DFT (r2SCAN) run on amorphous In-Ga-Zn oxide (In:Ga:Zn = 4:1:1), O atom (neighbours Ga at 1.90 Å (which has 6 O), Zn at 1.96 Å (5 O), In at 2.02 Å (5 O); 3.18 Å from the defect) at an O vacancy (charge +2; the missing O was bonded to 3 In and 1 Zn; nearest metals In at 2.4 Å, In at 2.6 Å, Zn at 2.6 Å, In at 2.7 Å and In at 3.3 Å) (remark: such values missed their lab check; a learned potential made the glass) finished: C_Q(¹⁷O) = -4.99 MHz, EFG asymmetry parameter η = 0.80